Relaxed structures from a DFT study of the reaction P-O + CH3OH → P-OCH3 + H-O of one molecule with one P-O bond in borophosphosilicate glass with three B and two P to 14 Si (modelled as Si28B6P4O75)

They can include metastable forms, forms that only their symmetry keeps from distorting, and reference structures, such as a clean host or a free molecule. Many lattices were held, and may come from another functional. Learned potentials proposed many of the starting structures, and made any amorphous part.

A cell of the film with the gas or its products, at a minimum along the reaction's path (6 B, 1 C, 4 H, 76 O, 4 P and 28 Si atoms), relaxed in r2SCAN+rVV10:
119
Lattice="11.586 -0.1033 0.2494 -0.1051 11.793 0.2544 0.2481 0.2535 11.7058" pbc="T T T"
O 8.366 1.207 0.422
Si 7.273 2.413 0.412
O -0.073 9.74 0.414
C 1.917 3.391 0.601
H 2.993 3.583 0.655
Si 1.806 7.028 0.67
O 0.209 6.82 0.761
O 2.06 8.66 0.931
O 1.847 11.129 0.87
O 5.866 1.815 0.988
O 9.503 8.048 1.01
Si 5.408 10.361 1.16
O 7.003 10.685 1.205
O 7.755 3.641 1.323
B 5.96 7.714 1.302
H 1.519 3.294 1.618
O 5.184 8.818 1.568
O 0.064 0.963 1.663
Si 10.356 6.859 1.716
O 9.557 5.481 1.75
O 2.656 6.277 1.831
Si 1.394 0.095 1.948
O 10.027 2.91 2.342
Si 8.936 4.109 2.322
O 6.166 6.84 2.33
O 4.759 11.369 2.254
Si 5.503 1.035 2.361
O 2.561 1.1 2.351
O 9.331 0.319 2.923
Si 10.495 1.458 2.867
O 6.819 0.92 3.258
O 4.515 1.913 3.294
O 10.659 7.375 3.254
B 3.167 1.747 3.368
O 0.977 10.814 3.364
Si 2.705 6.284 3.451
O 8.285 4.349 3.776
Si 5.691 7.103 3.875
O 1.393 7.18 3.908
Si 8.093 0.285 3.967
O 4.077 6.934 3.988
O 2.535 4.833 4.103
O 10.977 1.645 4.426
O 2.489 2.267 4.421
O 11.261 5.172 4.365
P 11.469 6.614 4.357
O 6.056 8.586 4.365
B 1.415 10.569 4.63
O 7.696 10.582 4.733
O 6.508 6.066 4.788
O 2.671 10.953 5.009
Si 7.533 4.863 5.101
O 8.496 1.253 5.208
Si 2.802 3.667 5.178
Si 6.478 9.746 5.387
O 0.539 9.958 5.479
O 11.057 7.381 5.637
O 5.233 10.765 5.599
Si 9.972 1.685 5.699
O 6.7 3.642 5.746
O 4.334 3.832 5.661
B 5.469 3.201 6.109
O 8.652 5.33 6.199
Si 3.74 10.758 6.222
Si 0.236 8.607 6.287
O 1.793 3.666 6.448
O 9.997 3.091 6.455
O 10.427 0.544 6.779
O 1.606 7.964 6.804
O 6.956 9.089 6.784
O 5.407 2.116 6.929
O 3.672 0.168 7.017
O 3.544 9.344 6.953
Si 9.43 4.369 7.252
B 2.768 8.338 7.421
O 0.856 1.401 7.662
O 10.782 8.777 7.707
Si 1.68 2.807 7.815
Si 4.325 1.376 7.871
O 10.735 5.09 7.961
P 10.999 0.762 8.225
O 3.136 2.376 8.329
Si 7.217 9.381 8.347
O 8.383 3.946 8.392
O 3.196 7.628 8.48
O 8.671 10.074 8.555
O 0.835 3.699 8.866
O 5.823 4.471 8.914
O 1.052 6.136 8.937
Si 10.212 9.718 8.86
O 6.035 10.346 8.877
O 11.118 11.081 8.94
O 10.21 1.581 9.132
O 5.072 0.865 9.197
O 3.543 5.174 9.179
O 7.218 8.011 9.19
P 11.567 4.897 9.285
B 4.885 5.344 9.394
Si 2.582 6.473 9.426
Si 7.342 4.312 9.544
Si 5.841 11.453 10.043
O 5.261 6.457 10.113
O 7.729 5.713 10.281
O 10.397 8.93 10.255
Si 6.77 7.012 10.367
O 2.037 10.106 10.369
O 10.776 4.888 10.512
O 7.332 11.907 10.491
O 7.246 3.134 10.617
O 2.624 7.046 10.912
O 5.104 10.864 11.365
H 0.611 4.612 11.518
O 1.571 4.747 11.64
O 9.5 10.864 11.717
H 2.001 2.71 11.758
O 6.774 7.777 11.781
Si 10.313 9.487 11.766
P 1.704 10.091 11.785
Si 8.186 11.761 11.86

A cell of the film with the gas or its products, at a minimum along the reaction's path (6 B, 1 C, 4 H, 76 O, 4 P and 28 Si atoms), relaxed in r2SCAN+rVV10:
119
Lattice="11.586 -0.1033 0.2494 -0.1051 11.793 0.2544 0.2481 0.2535 11.7058" pbc="T T T"
H 0.007 2.688 0.067
C 1 3.092 0.268
Si 7.366 2.351 0.416
O -0.009 9.701 0.391
O 8.449 1.134 0.464
O 0.403 6.795 0.742
Si 1.988 7.121 0.779
O 1.837 11.206 0.833
O 9.631 7.918 0.893
O 2.158 8.753 0.994
O 5.982 1.787 1.078
O 7.892 3.623 1.231
Si 5.439 10.346 1.21
H 1.106 3.321 1.327
B 5.956 7.669 1.321
O 7.038 10.644 1.265
O 5.204 8.795 1.576
O 9.775 5.384 1.694
Si 10.514 6.792 1.655
O 0.06 0.925 1.774
Si 1.441 0.119 1.965
O 2.732 6.336 1.978
O 2.581 1.181 2.304
Si 9.007 4.099 2.293
O 4.789 11.356 2.301
Si 5.553 1.009 2.436
O 6.119 6.808 2.364
O 10.03 2.863 2.488
O 9.341 0.291 3.046
Si 10.511 1.417 3.007
O 10.73 7.378 3.18
B 3.18 1.83 3.333
O 4.538 1.908 3.326
O 1.117 10.788 3.35
O 6.815 0.839 3.398
O 8.234 4.481 3.645
Si 2.746 6.429 3.596
Si 5.684 7.132 3.908
O 1.405 7.296 3.981
Si 8.124 0.283 4.115
O 4.066 7.21 4.076
O 2.462 2.429 4.314
O 2.643 5.012 4.313
O 11.33 5.23 4.385
P 11.487 6.679 4.36
O 6.294 8.529 4.407
O 11.019 1.605 4.553
B 1.567 10.57 4.618
O 6.27 5.922 4.771
O 7.796 10.589 4.94
Si 7.406 4.8 4.982
O 2.797 11.042 4.983
Si 2.825 3.713 5.237
O 8.533 1.309 5.301
O 6.685 3.457 5.506
Si 6.59 9.675 5.493
O 0.75 9.916 5.481
O 11.007 7.481 5.589
O 4.346 3.71 5.748
O 5.295 10.632 5.678
Si 9.993 1.784 5.807
B 5.509 3.053 6.043
O 8.428 5.323 6.109
Si 3.786 10.714 6.238
Si 0.239 8.628 6.288
O 10.026 3.254 6.421
O 1.824 3.666 6.51
O 5.521 1.99 6.895
O 7.022 8.998 6.896
O 3.411 9.293 6.865
O 10.395 0.712 6.97
O 1.487 7.893 6.991
Si 9.333 4.513 7.184
O 3.635 11.881 7.329
B 2.678 8.347 7.492
O 10.732 8.975 7.592
O 0.922 1.45 7.753
O 10.391 5.537 7.819
Si 4.424 1.317 7.874
Si 1.792 2.827 7.888
O 3.268 2.36 8.311
O 8.362 3.894 8.33
P 11.062 0.865 8.378
Si 7.316 9.366 8.438
O 3.182 7.782 8.61
O 8.7 10.199 8.6
H 10.411 5.486 8.802
Si 10.246 9.819 8.844
O 1.048 3.69 9.018
O 5.865 4.388 8.957
O 6.067 10.242 8.979
O 11.162 11.16 9.025
O 5.165 0.825 9.209
O 3.648 5.255 9.156
B 5 5.364 9.323
O 7.506 8.034 9.321
O 10.364 1.665 9.371
O 1.222 6.139 9.403
Si 7.396 4.225 9.55
Si 2.791 6.579 9.586
O 5.412 6.544 9.902
P 0.591 4.83 9.969
Si 5.89 11.404 10.094
O 10.49 8.943 10.18
O 7.777 5.621 10.315
O 10.728 4.827 10.389
Si 6.905 6.98 10.374
O 2.131 10.09 10.385
O 7.381 11.848 10.547
O 7.317 3.026 10.608
O 2.976 7.003 11.122
O 1.436 4.591 11.266
O 5.125 10.875 11.424
H 2.022 2.642 11.65
Si 10.393 9.424 11.713
O 6.778 7.684 11.816
P 1.762 10.128 11.79
O 9.53 10.767 11.755
Si 8.237 11.691 11.913

A cell of the film after the reaction (6 B, 1 C, 4 H, 76 O, 4 P and 28 Si atoms), relaxed in r2SCAN+rVV10:
119
Lattice="11.586 -0.1033 0.2494 -0.1051 11.793 0.2544 0.2481 0.2535 11.7058" pbc="T T T"
Si 7.26 2.456 0.425
O 8.351 1.252 0.482
O -0.029 9.79 0.5
O 0.31 6.854 0.777
Si 1.902 7.132 0.843
H 2.337 3.422 1.035
O 9.569 8.057 0.974
O 2.119 8.756 1.049
O 1.859 11.221 1.006
O 5.871 1.9 1.089
O 7.78 3.737 1.232
Si 5.409 10.434 1.232
B 5.896 7.743 1.318
O 7.006 10.735 1.291
O 5.175 8.882 1.601
O 0.042 1.03 1.732
O 9.633 5.515 1.718
Si 10.426 6.89 1.703
O 2.631 6.334 2.042
Si 1.37 0.186 2.077
Si 8.93 4.176 2.275
O 6.049 6.862 2.348
O 4.745 11.446 2.316
O 9.979 2.954 2.379
Si 5.491 1.107 2.453
O 2.499 1.226 2.502
Si 10.468 1.528 2.936
O 9.311 0.381 3.01
O 10.677 7.448 3.232
O 6.79 0.952 3.364
O 4.498 1.986 3.391
B 3.145 1.874 3.497
O 0.938 10.892 3.477
O 8.203 4.464 3.678
Si 2.683 6.453 3.657
Si 5.641 7.165 3.906
O 1.347 7.335 4.038
Si 8.088 0.359 4.074
O 4.024 7.225 4.097
O 2.578 5.044 4.391
O 11.279 5.257 4.356
P 11.429 6.705 4.387
O 6.255 8.558 4.412
O 10.967 1.748 4.481
O 2.487 2.447 4.537
B 1.423 10.593 4.717
O 6.258 5.96 4.752
O 7.712 10.663 4.875
Si 7.384 4.837 5.006
O 2.685 10.99 5.064
O 8.502 1.357 5.282
Si 2.803 3.798 5.378
Si 6.542 9.729 5.474
O 6.652 3.516 5.572
O 10.933 7.457 5.641
O 0.602 9.929 5.574
O 5.211 10.631 5.677
Si 9.966 1.845 5.762
O 4.331 3.867 5.875
B 5.467 3.131 6.098
O 8.414 5.372 6.123
Si 3.719 10.687 6.288
O 9.98 3.282 6.447
Si 0.163 8.595 6.35
O 1.802 3.792 6.657
O 10.423 0.724 6.863
O 5.436 2.002 6.859
O 7.02 9.09 6.881
O 1.46 7.869 6.965
O 3.393 9.271 6.964
Si 9.294 4.544 7.21
O 3.594 11.864 7.373
B 2.603 8.344 7.552
O 0.893 1.494 7.718
O 10.689 8.859 7.719
Si 4.386 1.321 7.879
O 10.368 5.532 7.875
Si 1.761 2.849 7.968
P 11.037 0.866 8.293
O 8.296 3.94 8.341
O 3.237 2.355 8.35
Si 7.302 9.422 8.433
O 8.692 10.241 8.618
O 2.989 7.817 8.735
O 5.799 4.473 8.926
H 10.39 5.454 8.857
Si 10.229 9.835 8.886
O 11.177 11.163 8.925
O 6.055 10.288 8.992
O 5.169 0.871 9.204
O 1.053 3.594 9.208
O 3.578 5.293 9.182
O 10.287 1.633 9.275
B 4.934 5.443 9.308
O 7.47 8.075 9.299
Si 7.32 4.292 9.545
O 1.121 6.032 9.541
Si 2.662 6.561 9.661
O 5.342 6.627 9.874
P 0.489 4.714 10.124
Si 5.884 11.454 10.105
O 7.698 5.683 10.32
O 10.468 9.06 10.279
O 10.624 4.745 10.445
Si 6.837 7.05 10.362
O 2.111 10.206 10.496
O 7.203 3.103 10.611
O 7.375 11.894 10.558
H 3.065 3.69 11.015
O 2.89 6.936 11.206
O 5.108 10.949 11.438
O 1.161 4.437 11.51
H 1.88 2.487 11.603
C 2.251 3.506 11.719
O 6.698 7.765 11.799
Si 10.367 9.555 11.805
O 9.534 10.916 11.835
P 1.745 10.189 11.902
Si 8.203 11.793 11.945

A cell of the film with the gas or its products, at a minimum along the reaction's path (6 B, 1 C, 4 H, 76 O, 4 P and 28 Si atoms), relaxed in r2SCAN+rVV10:
119
Lattice="11.5217 0.0742 -0.0318 0.0749 11.6752 -0.374 -0.0308 -0.3733 11.58" pbc="T T T"
O 2.09 3.369 0.206
Si 8.545 8.114 0.244
O 3.809 10.452 0.181
O 6.349 11.099 0.178
Si 3.681 3.642 0.325
Si 7.225 0.729 0.367
O 4.065 5.231 0.429
O 1.861 6.323 0.436
O 3.981 7.744 0.383
Si 0.314 0.763 0.475
O 9.207 9.556 0.483
P 3.34 6.537 0.883
H 2.406 8.908 0.888
O 11.149 11.355 0.867
O 1.448 9.072 0.958
O 8.622 0.452 1.112
O 6.52 1.986 1.124
O 9.557 5.111 1.088
Si 5.064 10.8 1.116
Si 9.637 10.913 1.227
B 1.263 3.184 1.293
O 0.486 2.075 1.407
O 4.158 3.009 1.726
O 8.333 7.393 1.689
Si 5.309 1.994 2.197
O 5.443 9.697 2.246
O 4.681 0.51 2.312
O 1.271 4.111 2.292
Si 8.915 5.989 2.284
H 11.502 8.89 2.321
C 1.053 9.026 2.325
O 3.232 6.487 2.448
H 1.251 9.979 2.828
O 9.519 10.713 2.826
H 1.562 8.227 2.876
O 7.662 5.209 2.95
O 10.109 6.284 3.327
O 5.401 5.448 3.482
B 5.393 9.776 3.615
O 5.812 2.505 3.65
B 6.696 5.82 3.705
Si 3.884 5.82 3.79
Si 1.55 3.958 3.877
O 11.412 0.451 4.178
O 1.595 2.394 4.239
O 3.025 4.534 4.206
O 4.29 10.332 4.204
Si 10.344 11.046 4.171
O 6.424 9.321 4.375
O 7.022 6.808 4.571
O 0.448 4.806 4.689
Si 10.648 5.81 4.771
O 11.044 9.715 4.786
O 3.709 6.921 5.005
Si 1.026 1.137 5.059
P 5.812 2.031 5.137
O 6.971 0.964 5.165
Si 3.829 11.466 5.24
O 4.501 1.2 5.264
Si 7.226 8.238 5.256
O 8.792 8.582 5.268
O 2.19 0.084 5.406
O 9.471 4.962 5.467
O 11.019 7.157 5.597
O 9.294 -0.045 5.689
Si 10.331 8.613 5.738
O 5.962 3.093 6.114
Si 8.235 1.036 6.233
O 8.861 2.511 6.183
O 0.343 1.697 6.406
P 4.189 6.607 6.482
O 5.376 5.766 6.565
Si 9.277 3.97 6.731
O 6.795 8.29 6.82
O 4.128 11.03 6.756
O 4.426 8.015 7.12
O 2.926 6.007 7.194
O 10.482 9.073 7.276
O 1.837 3.628 7.379
O 10.745 3.921 7.448
Si 0.457 2.829 7.535
O 7.653 0.538 7.634
O 8.208 4.649 7.705
B 5.75 8.075 7.656
Si 2.787 4.677 8.147
O 4.186 3.987 8.447
O 4.889 1.408 8.477
Si 10.329 10.042 8.538
O 6.098 10.721 8.495
Si 4.623 -0.184 8.569
O 11.008 -0.192 8.596
Si 7.563 11.424 8.65
O 9.503 1.827 8.871
O 8.771 10.344 8.86
O 0.491 1.988 8.96
O 5.88 7.946 8.987
Si 5.046 2.845 9.18
Si 7.601 4.544 9.19
P 10.75 1.2 9.283
O 6.565 3.322 9.307
O 3.638 11.147 9.346
O 2.122 5.119 9.539
O 6.877 5.919 9.618
O 11.125 9.407 9.783
B 6.655 7.239 9.859
O 0.669 7.253 9.99
B 0.77 8.608 9.977
O 1.997 9.207 9.955
O 8.834 4.298 10.207
O 7.395 0.646 10.377
Si 2.795 10.479 10.542
Si 1.1 5.827 10.552
O 4.426 2.636 10.673
O 11.348 4.937 10.734
O 10.824 0.935 10.8
O 9.515 6.771 10.985
O 7.154 7.881 10.963
Si 9.798 5.173 11.131
O 1.693 -0.075 11.469

A cell of the film with the gas or its products, at a minimum along the reaction's path (6 B, 1 C, 4 H, 76 O, 4 P and 28 Si atoms), relaxed in r2SCAN+rVV10:
119
Lattice="11.5217 0.0742 -0.0318 0.0749 11.6752 -0.374 -0.0308 -0.3733 11.58" pbc="T T T"
O 2.032 3.338 0.196
Si 8.498 8.106 0.206
O 6.337 11.051 0.244
Si 3.622 3.604 0.34
O 1.905 6.525 0.339
O 4.201 7.673 0.312
O 3.782 10.43 0.285
Si 0.286 0.741 0.448
Si 7.201 0.686 0.386
O 3.982 5.189 0.442
O 9.109 9.574 0.387
P 3.392 6.583 0.824
O 11.148 11.295 0.814
O 8.634 0.445 1.076
O 6.493 1.943 1.15
O 9.516 5.116 1.074
Si 5.06 10.757 1.195
Si 9.625 10.869 1.18
B 1.173 3.175 1.259
O 0.395 2.066 1.371
H 1.986 8.969 1.479
O 4.107 2.95 1.73
O 8.323 7.414 1.671
O 11.528 8.601 1.794
Si 5.279 1.965 2.222
O 1.157 4.118 2.245
Si 8.865 5.996 2.26
C 1.263 9.042 2.294
O 5.44 9.658 2.326
O 4.685 0.472 2.384
O 3.214 6.561 2.39
H 11.117 8.097 2.511
H 1.17 10.094 2.584
O 9.475 10.692 2.78
O 7.604 5.22 2.912
H 1.638 8.476 3.151
O 10.052 6.288 3.324
O 5.339 5.446 3.435
O 5.757 2.506 3.68
Si 3.822 5.843 3.724
B 6.63 5.824 3.663
B 5.33 9.752 3.689
Si 1.476 3.954 3.822
O 11.365 0.423 4.147
O 2.946 4.558 4.112
Si 10.296 11.012 4.127
O 1.545 2.386 4.177
O 4.195 10.301 4.224
O 6.95 6.813 4.528
O 6.33 9.33 4.508
O 0.375 4.771 4.668
O 10.989 9.664 4.723
Si 10.58 5.778 4.766
Si 0.967 1.141 5.016
O 3.642 6.911 4.97
O 6.933 0.928 5.151
P 5.772 1.994 5.157
O 4.463 1.161 5.285
Si 7.174 8.201 5.285
O 8.739 8.548 5.255
Si 3.754 11.447 5.257
O 2.126 0.098 5.404
O 9.395 4.934 5.453
O 10.967 7.125 5.584
O 9.251 -0.088 5.66
Si 10.281 8.586 5.708
Si 8.197 0.994 6.22
O 8.829 2.469 6.179
O 5.933 3.027 6.164
O 0.272 1.729 6.343
P 4.148 6.567 6.431
O 5.319 5.701 6.478
Si 9.217 3.938 6.723
O 4.021 11.002 6.777
O 6.797 8.176 6.865
O 4.412 7.968 7.072
O 2.899 5.975 7.172
O 10.445 9.063 7.235
O 1.796 3.615 7.364
O 10.692 3.924 7.431
Si 0.407 2.833 7.497
O 7.621 0.502 7.63
O 8.141 4.598 7.702
B 5.714 7.996 7.663
Si 2.758 4.652 8.136
Si 4.623 11.418 8.217
O 10.905 -0.182 8.507
O 4.806 1.339 8.536
O 4.144 3.939 8.454
Si 10.269 10.041 8.484
O 6.042 10.663 8.462
Si 7.499 11.378 8.64
O 8.713 10.302 8.835
O 9.438 1.845 8.9
O 0.435 1.968 8.908
O 5.782 7.855 8.994
P 10.692 1.192 9.245
Si 4.999 2.795 9.201
Si 7.56 4.487 9.199
O 6.528 3.256 9.32
O 3.587 10.981 9.368
O 2.083 5.123 9.514
O 6.808 5.845 9.633
O 11.111 9.454 9.72
O 0.55 7.239 9.884
B 6.575 7.165 9.871
B 0.689 8.588 9.976
O 8.826 4.284 10.19
O 1.912 9.115 10.257
O 7.316 0.578 10.38
Si 1.075 5.863 10.519
Si 2.776 10.423 10.642
O 10.822 0.871 10.745
O 4.381 2.606 10.694
O 11.347 4.959 10.78
O 9.465 6.762 10.946
O 7.089 7.828 10.949
Si 9.776 5.175 11.118
O 1.704 -0.073 11.509

A cell of the film after the reaction (6 B, 1 C, 4 H, 76 O, 4 P and 28 Si atoms), relaxed in r2SCAN+rVV10:
119
Lattice="11.5217 0.0742 -0.0318 0.0749 11.6752 -0.374 -0.0308 -0.3733 11.58" pbc="T T T"
O 4.455 5.067 -0.159
H 4.375 6.007 0.148
O 4.006 10.398 0.064
O 2.169 3.534 0.21
Si 3.798 3.67 0.199
Si 8.557 8.165 0.231
O 6.515 11.114 0.25
Si 0.447 0.751 0.428
Si 7.317 0.778 0.356
O 9.288 9.591 0.399
O 1.715 6.581 0.526
O 4.085 7.484 0.576
O 11.284 11.325 0.828
O 8.78 0.525 0.988
O 6.62 2.019 1.138
O 9.398 5.132 1.087
Si 5.16 10.835 1.087
Si 9.73 10.951 1.138
B 1.324 3.252 1.247
O 0.602 2.091 1.308
P 2.807 7.399 1.288
O 2.206 8.795 1.606
O 4.239 3.119 1.665
O 8.344 7.501 1.7
Si 5.34 2.056 2.136
O 4.69 0.57 2.196
O 1.196 4.144 2.274
Si 8.792 6.044 2.276
O 5.496 9.756 2.255
H 0.317 8.471 2.452
O 2.874 6.677 2.671
C 1.249 9 2.674
H 1.085 10.073 2.705
O 9.552 10.751 2.732
O 7.475 5.345 2.904
O 9.997 6.255 3.325
O 5.2 5.627 3.395
O 5.803 2.529 3.621
B 6.503 5.964 3.64
H 1.667 8.658 3.622
B 5.343 9.865 3.611
Si 1.467 3.972 3.853
Si 3.705 5.929 3.858
O 4.178 10.411 4.087
Si 10.312 11.065 4.118
O 11.41 0.453 4.173
O 1.574 2.402 4.189
O 2.913 4.591 4.23
O 6.821 6.929 4.533
O 6.319 9.466 4.473
O 0.32 4.756 4.677
O 10.977 9.71 4.721
Si 10.541 5.788 4.766
Si 0.991 1.185 5.056
P 5.761 2.069 5.108
O 3.602 6.943 5.146
O 6.898 0.977 5.171
O 4.438 1.252 5.214
O 8.718 8.59 5.193
Si 3.79 11.509 5.199
Si 7.136 8.317 5.256
O 2.14 0.142 5.484
O 9.35 4.987 5.491
O 9.233 -0.028 5.603
O 10.943 7.155 5.55
Si 10.253 8.613 5.675
O 5.909 3.138 6.079
Si 8.185 1.036 6.204
O 8.807 2.512 6.19
O 0.273 1.818 6.349
O 5.346 5.785 6.632
P 4.16 6.631 6.591
Si 9.167 3.982 6.749
O 4.198 10.982 6.655
O 6.793 8.324 6.841
O 4.427 8.057 7.174
O 10.406 9.086 7.206
O 1.725 3.765 7.41
O 2.935 6.06 7.375
Si 0.379 2.914 7.516
O 10.629 3.959 7.477
O 7.675 0.509 7.619
O 8.075 4.619 7.721
B 5.757 8.107 7.689
Si 2.736 4.69 8.261
O 4.904 1.348 8.383
Si 4.633 -0.242 8.494
O 10.957 -0.155 8.462
O 4.071 3.872 8.508
Si 10.318 10.073 8.458
O 6.108 10.69 8.483
Si 7.561 11.419 8.645
O 0.461 2.013 8.902
O 8.78 10.353 8.876
O 9.473 1.828 8.966
O 5.89 7.955 9.013
P 10.752 1.197 9.249
Si 4.983 2.738 9.206
Si 7.518 4.526 9.229
O 3.593 11 9.197
O 6.474 3.312 9.367
O 2.082 5.142 9.655
O 6.855 5.924 9.682
O 11.208 9.48 9.658
B 6.654 7.249 9.892
B 0.767 8.595 9.935
O 0.563 7.252 9.965
O 8.809 4.298 10.184
O 2.015 9.096 10.156
O 7.367 0.662 10.35
Si 2.892 10.411 10.52
O 4.343 2.3 10.639
Si 1.043 5.868 10.629
O 10.957 0.832 10.73
O 11.313 4.952 10.844
O 9.485 6.776 10.981
O 7.151 7.924 10.978
Si 9.734 5.174 11.145
O 1.844 -0.117 11.491

A cell of the film with the gas or its products, at a minimum along the reaction's path (6 B, 1 C, 4 H, 76 O, 4 P and 28 Si atoms), relaxed in r2SCAN+rVV10:
119
Lattice="11.6022 -0.2262 0.2442 -0.2275 11.764 -0.137 0.246 -0.1383 11.7051" pbc="T T T"
B 4.74 1.147 0.093
Si 5.867 8.599 0.113
O 10.555 0.532 0.332
O 8.224 1.683 0.337
O 4.872 9.83 0.39
O 5.23 7.174 0.564
O 9.76 3.74 0.664
H 1.883 1.902 0.776
O 8.102 10.95 0.799
O 2.506 3.522 0.87
O 1.568 0.991 0.95
Si 10.191 5.263 0.971
O 7.229 8.77 0.972
Si 9.133 0.578 1.075
O 0.121 5.573 1.253
O 4.748 0.607 1.355
P 1.898 9.09 1.407
B 7.855 9.841 1.546
Si 4.255 10.799 1.507
O 2.656 10.438 1.598
O 4.334 4.985 1.781
O 6.87 5.652 1.941
Si 5.352 6.249 1.89
O 2.636 7.906 1.851
P 2.995 4.237 2.043
O 9.245 5.907 2.095
O 0.528 9.276 2.156
C 1.079 0.985 2.281
B 0.848 5.951 2.348
H 0.419 0.122 2.407
H 0.503 1.894 2.503
B 7.982 6.268 2.452
O 9.374 0.984 2.639
O 2.03 5.301 2.663
O 8.237 9.807 2.848
O 5.02 10.472 2.889
H 1.896 0.899 3.011
O 5.048 7.055 3.236
O 3.286 3.312 3.265
O 0.383 6.86 3.252
O 7.841 7.258 3.368
Si 0.075 8.424 3.503
Si 8.545 8.618 3.898
O 10.125 8.41 3.983
P 8.979 0.917 4.146
O 7.417 1.055 4.098
Si 4.566 10.384 4.435
O 2.969 10.579 4.445
O 9.417 2.318 4.729
O 5.247 2.366 4.685
O 0.866 9.026 4.747
Si 3.735 2.905 4.779
Si 4.913 7.354 4.804
O 9.521 -0.199 4.91
O 4.949 8.951 5.05
Si 6.246 1.222 5.227
O 2.827 1.701 5.338
O 0.254 2.047 5.25
O 3.505 6.737 5.295
O 7.869 8.835 5.347
O 5.284 11.562 5.274
O 1.252 5.183 5.501
Si 1.801 10.107 5.461
O 6.174 6.774 5.666
O 3.627 4.181 5.763
Si 10.496 2.557 5.942
O 1.035 11.456 5.919
O 10.634 4.17 6.015
Si 2.749 5.525 6.032
Si 1.434 1.296 6.059
B 11.555 5.158 6.095
Si 7.378 7.651 6.335
O 11.184 6.409 6.546
O 6.878 1.704 6.627
O 8.689 6.68 6.644
O 2.52 9.325 6.669
P 10.034 7.154 7.319
O 10.029 2.035 7.384
O 10.256 8.589 7.364
O 1.372 1.87 7.561
O 2.623 5.907 7.587
O 6.858 8.238 7.73
Si 6.788 1.397 8.211
Si 2.988 9.462 8.189
O 5.626 0.312 8.473
O 4.403 8.761 8.459
O 3.033 11.037 8.542
O 8.184 0.797 8.735
O 9.989 6.45 8.732
Si 9.664 1.438 8.836
Si 5.751 7.975 8.861
O 3.538 1.869 8.998
Si 1.985 2.332 8.98
O 6.427 2.743 9.036
O 1.913 3.918 9.109
Si 2.153 5.501 9.082
O 5.472 6.39 9.058
O 1.848 8.795 9.1
Si 4.217 0.423 9.244
O 10.667 0.312 9.394
O 0.767 6.186 9.492
O 9.655 2.664 9.916
B 4.67 5.645 9.88
Si 10.947 6.626 10.05
O 3.344 5.968 10.061
O 1.143 1.671 10.181
O 6.388 8.496 10.243
Si 0.891 9.273 10.293
O 0.569 10.821 10.279
Si 6.175 3.318 10.535
O 5.143 4.533 10.483
O 11.143 8.171 10.472
Si 11.676 0.258 10.681
O 4.419 0.226 10.83
O 7.605 3.813 11.124
Si 8.942 2.935 11.35
O 10.226 5.902 11.279
O 5.571 2.202 11.538
O 1.74 8.898 11.628

A cell of the film after the reaction (6 B, 1 C, 4 H, 76 O, 4 P and 28 Si atoms), relaxed in r2SCAN+rVV10:
119
Lattice="11.6022 -0.2262 0.2442 -0.2275 11.764 -0.137 0.246 -0.1383 11.7051" pbc="T T T"
O 1.373 8.886 -0.01
Si 5.866 8.619 0.082
O 4.814 9.825 0.312
O 10.615 0.623 0.41
O 8.234 1.74 0.433
O 5.263 7.181 0.503
O 9.594 3.903 0.748
O 8.169 10.992 0.778
Si 10.18 5.398 0.874
O 2.64 3.473 0.966
O 7.194 8.857 0.978
Si 9.165 0.63 1.126
H 4.026 4.35 1.073
O 0.12 5.61 1.137
O 4.69 0.619 1.267
H 1.401 0.957 1.408
O 4.901 4.664 1.401
P 1.855 9.11 1.442
O 2.557 10.518 1.446
Si 4.187 10.809 1.411
B 7.859 9.904 1.538
O 7.136 5.797 1.717
Si 5.527 6.085 1.695
O 9.423 6.301 1.969
O 2.679 8.029 1.978
O 0.509 9.332 2.221
P 2.101 3.523 2.331
B 8.118 6.48 2.336
C 1.116 1.168 2.439
B 0.693 5.844 2.356
O 0.868 2.595 2.589
H 0.19 0.662 2.698
O 9.412 0.977 2.701
O 1.628 4.931 2.824
O 8.238 9.881 2.843
O 4.909 10.498 2.809
H 1.913 0.855 3.118
O 5.091 6.704 3.122
O 0.334 6.845 3.201
O 7.847 7.342 3.347
O 3.164 3.123 3.4
Si 0.042 8.403 3.516
Si 8.532 8.7 3.909
O 10.108 8.461 4.025
O 7.41 0.943 4.103
P 8.973 0.854 4.196
Si 4.504 10.266 4.351
O 2.913 10.519 4.458
Si 4.918 7.169 4.638
O 5.181 2.158 4.73
O 9.37 2.245 4.822
O 4.877 8.778 4.792
O 0.871 8.905 4.778
O 9.307 11.496 4.8
Si 3.687 2.729 4.89
Si 6.226 1.037 5.232
O 3.525 6.563 5.197
O 7.797 8.886 5.334
O 5.3 11.353 5.252
O 0.206 1.922 5.363
O 2.786 1.553 5.522
Si 1.779 10.002 5.498
O 1.267 5.081 5.579
O 6.177 6.726 5.587
O 3.639 4.032 5.836
Si 10.472 2.5 6.009
O 10.637 4.109 6.02
Si 2.793 5.408 6.028
O 0.982 11.319 6.003
B 11.562 5.093 6.092
Si 1.366 1.161 6.192
Si 7.338 7.639 6.266
O 11.172 6.373 6.438
O 8.685 6.701 6.517
O 6.89 1.5 6.621
O 2.534 9.212 6.684
P 10.033 7.16 7.186
O 10.295 8.588 7.219
O 9.99 2.053 7.473
O 2.734 5.83 7.577
O 1.263 1.748 7.69
O 6.838 8.184 7.685
Si 6.796 1.35 8.224
Si 3.008 9.484 8.186
O 2.999 11.091 8.39
O 4.444 8.851 8.492
O 5.624 0.306 8.587
O 9.959 6.482 8.608
O 8.178 0.787 8.828
Si 9.644 1.454 8.926
O 3.519 1.91 8.949
O 6.459 2.774 8.908
Si 5.766 8.003 8.862
Si 1.95 2.318 9.036
Si 2.142 5.483 9.041
O 1.814 3.906 9.124
O 5.428 6.439 9.089
Si 4.15 0.442 9.208
O 1.91 8.876 9.179
O 0.764 6.248 9.303
O 10.662 0.316 9.458
B 4.614 5.647 9.842
Si 10.941 6.655 9.901
O 9.665 2.667 10.019
O 3.288 5.968 10.063
O 6.455 8.533 10.218
O 1.207 1.622 10.298
O 5.048 4.459 10.31
Si 0.879 9.261 10.335
Si 6.131 3.297 10.417
O 11.126 8.195 10.355
O 0.565 10.819 10.443
Si 11.668 0.26 10.727
O 4.172 0.212 10.809
O 7.524 3.801 11.068
O 10.25 5.875 11.106
O 5.544 2.098 11.324
Si 8.876 2.996 11.409
B 4.88 0.988 11.7
